PBEsol gives intermetallic Ba6Ca7 [C2/m, no. 12] a ρ of 2.92 g cm⁻³, an energy relative to the most stable decomposition products of 32 meV/atom and a DOS at EF of 1.41 per eV per atom.
a hydrogen-like model (on r²SCAN+rVV10's band mass) gives a silver self-interstitial (Ag_i) in SnCdAg2Te3S [Cm, no. 8] (remark: a hydrogen-like estimate) a depth of the defect donor level below the conduction band edge (DD-RSH-CAM functional) of 0.01 eV and a min(ET − EV, EC − ET) for the deepest defect level in DD-RSH-CAM of 0.01 eV.
r2SCAN predicts that Sc4GeN3 [P63/mmc, no. 194] has a ρ of 4.59 g cm⁻³, an energy relative to the most stable decomposition products of 31 meV/atom, an atomization energy per atom of 6.11 eV atom⁻¹ and a DOS at EF of 0.14 per eV per atom.
HSEsol predicts that CaMg24Zn7Te32 (calcium magnesium zinc telluride) [P-43m, no. 215] has a V/N of 32.3 Å³/atom.
r2SCAN gives Sr3Ga2O6 (strontium gallium oxide) [R3, no. 146] a G of 33 GPa and a Young's modulus of 87 GPa.
r²SCAN+U gives SrCo2Nb2O8 (strontium cobalt niobium oxide) [I41/acd, no. 142] a formation energy of -2.50 eV atom⁻¹.
r2SCAN gives the (0 1 -1) face of intermetallic MnFe4Ga [P-1, no. 2] an E_surf of 1.91 J/m².
r²SCAN+rVV10 predicts that the (1 1 0) face of CaTaO4 (calcium tantalum oxide) [P-1, no. 2] has a CBM depth below vacuum (semi-local functional) of 2.61 eV and an ionisation potential from a semi-local functional of 6.59 eV.
r2SCAN predicts that Hf3C2 (hafnium carbide) [Fddd, no. 70] has a theoretical energy gap of 0.00 eV.
r2SCAN predicts that the (0 1 0) face of NbMnLaCaO6 [Pc, no. 7] has an ionisation energy of 4.46 eV.
r2SCAN gives the (10-11) surface of ScRuAl [P-6m2] an E_surf of 1.34 J/m².
r²SCAN+rVV10 gives the (0001) face of NaBeAs (sodium beryllium arsenide) [P63/mmc, no. 194] an ionisation potential from a semi-local functional of 1.93 eV and a CBM depth below vacuum (semi-local functional) of 0.28 eV.
the study of doping limits (r²SCAN, against HSE06's band edges) predicts that MgLi2GeTe4 [I-4, no. 82] has an upper limit of the Fermi level under n-type doping, measured down from the CBM of 0.541 eV and a p-type dopability limit above the valence band edge of 0.71 eV.
r2SCAN predicts that intermetallic Mn5Ga2Sn [I4/mmm, no. 139] has a formation energy of -0.14 eV atom⁻¹.
r2SCAN predicts that Sr8Nb8O24N [Pmm2] (no spin) has a formation energy of -3.00 eV atom⁻¹.
r2SCAN predicts that WMnP2 (tungsten manganese phosphide) [P63/mmc, no. 194] has a V/N of 14.0 Å³/atom.
r²SCAN+rVV10 predicts that Ag2HgGeSe3S [Pmn21] has a V/N of 25.2 Å³/atom.
r2SCAN predicts that the (0 1 0) face of B19 IrW (slab: large) has a F adsorption energy (r2SCAN) of -1.54 eV.
r2SCAN predicts that the (0 1 1) face of LaMo5O8 (lanthanum molybdenum oxide) [P21/c, no. 14] (remark: on (011), nearest to La and O) has a r²SCAN barrier height ΔE‡ for dissociating adsorbed H2 of 0.12 eV and a r2SCAN saddle-point energy for H2 dissociation of -0.05 eV.
r2SCAN gives trirutile VTa2O6 a magnetic moment of 0.00 μB per atom.
HSE06 predicts that Zn2GeSe4 [I-4, no. 82] has a formation energy of -0.62 eV atom⁻¹.
r²SCAN with the RPA's correction predicts that a neutral vacancy on the oxygen sublattice (V_O) in gold(III) oxide (Au2O3) [Fdd2, no. 43] has an oxygen vacancy energy E_vac with the random-phase approximation (RPA) correction of 0.96 eV.
r²SCAN+rVV10 predicts that ordered Hf0.5Ti0.5N [P4/mmm, no. 123] has a G of 186 GPa and a Young's modulus of 459 GPa.
r2SCAN predicts that ordered Ba0.5Sr0.5O2 [C2/m, no. 12] has a bulk modulus of 56 GPa.